DFT-r2SCAN predicts that rhombohedral RbNa2ScF6 (space group R3c) has a magnetic moment of 0.00 μB/atom.